DFT results

According to transition-state theory on optB88-vdW//r²SCAN+rVV10, MoCl5 adsorbed on model ruthenium native oxide, disordered RuO2 on Ru(0001), OH density 3.8 per nm² (surface cell area 1.57 nm²) (remark: not checked against measurements; includes a change of the surface's moments; includes a rearrangement of the surface; its electronic state is in doubt; one patch of a glass that a learned potential made) has a Arrhenius activation energy of molecular desorption (250 °C) of 2.28 eV, a log10 of the rate constant of molecular desorption in s⁻¹ (150 °C) of -8.8, a log10 of the rate constant of molecular desorption in s⁻¹ (250 °C) of -3.6, a log10 of the rate constant of molecular desorption in s⁻¹ (350 °C) of -0.1 and a log10 of the rate constant of molecular desorption in s⁻¹ (450 °C) of 2.5.